Calculated properties

TASK gives CI4 in I-42m, no. 121 a harmonic average of the effective mass of holes over crystal directions of 1.470 mₑ.
MGGAC predicts that Zn4HgSeTe4 in P1, no. 1 (+2.4% biaxial strain in the (001) plane) has a harmonic average of the effective mass of holes over crystal directions of 0.292 mₑ.
PBEsol gives CsKIn2F6 in R3, no. 146 a harmonic average of the effective mass of holes over crystal directions of 1.620 mₑ.
PBEsol predicts that Sr4Ti3O10 in I4/mmm (at 12 GPa) has a harmonic average of the effective mass of holes over crystal directions of 1.400 mₑ.
r2SCAN+D3(BJ) predicts that SnPt2Se6 in C2/m, no. 12 has a harmonic average of the effective mass of holes over crystal directions of 0.478 mₑ.
PBEsol gives PbV2O6 in P-31m, no. 162 (remark: doubtful: the gap is so narrow that the bands may be inverted) a harmonic average of the effective mass of holes over crystal directions of 0.624 mₑ.
PBEsol predicts that ilmenite CdSnO3 (+2.4% uniaxial strain along [1-100], other dimensions held) (remark: doubtful) has a harmonic average of the effective mass of holes over crystal directions of 2.838 mₑ.
r2SCAN gives MgCdZn4Se6 in P3m1, no. 156 (-0.75% uniaxial strain along [1-100]) a harmonic average of the effective mass of holes over crystal directions of 0.457 mₑ, an energy difference ΔE with respect to the unstrained lattice of 0.304 meV atom⁻¹ and an applied uniaxial stress (σ > 0 for tension) of -0.484 GPa.
r2SCAN gives RbCuF6 in R-3m, no. 166 a harmonic average of the effective mass of holes over crystal directions of 4.107 mₑ.
HSE06 predicts that PbSnS2 in Amm2, no. 38 (remark: doubtful) has a harmonic average of the effective mass of holes over crystal directions of 0.212 mₑ.
PBEsol predicts that Mg6S3Se2Te in R3m, no. 160 has a harmonic average of the effective mass of holes over crystal directions of 0.461 mₑ.
r2SCAN+D3(BJ) predicts that gamma-N (at 1 GPa) has a harmonic average of the effective mass of holes over crystal directions of 4.213 mₑ.